We ran rev-vdW-DF2 on the reaction TiBr4* + Al* → TiBr3* + AlBr* on Al-terminated γ-TiAl(110) and found that its Ti-Br distance in the transition state (breaking bond) is 2.78 Å, its Br-Al distance in the transition state (forming bond) is 2.83 Å, its magnitude of the transition state's imaginary frequency (rigid slab) is 29 cm-1, its net Bader charge on the adsorbate in the transition state is -1.61 e and its zero-point correction to the forward barrier is -0.01 eV.
When the reaction TiBr* → Ti* + Br* on Si-terminated C54-TiSi2(111) precovered with 8.8 Si per nm² (1.36 nm² surface supercell) is calculated with rev-vdW-DF2, the Ti-Br distance in the transition state (breaking bond) is 3.88 Å, the magnitude of the transition state's imaginary frequency (rigid slab) is 8 cm-1, the net Bader charge on the adsorbate in the transition state is 0.47 e and the zero-point correction to the forward barrier is 0.00 eV.